First-principles data

With r²SCAN+rVV10, we obtain for tetragonal InGaSb₂(100) [zincblende (110)] with a hexagonal Ru(101̄0) overlayer a shortest film–substrate distance of 2.43 Å and a dipole-induced potential shift at the interface of 0.57 eV.

With r²SCAN+rVV10, we obtain for hexagonal WS₂(0001) with a tetragonal NbAs(103) overlayer a shortest film–substrate distance of 3.11 Å and a dipole-induced potential shift at the interface of 0.01 eV.

With r²SCAN+rVV10, we obtain for R-3c Ti2O3(01-12) on C2/c Ta2O5(100) a shortest film–substrate distance of 1.98 Å and a dipole-induced potential shift at the interface of -1.51 eV.

With r²SCAN+rVV10, we obtain for P63/mcm Sc5Ge3(0001) on P63mc AlN(10-10) a shortest film–substrate distance of 2.06 Å and a dipole-induced potential shift at the interface of -0.69 eV.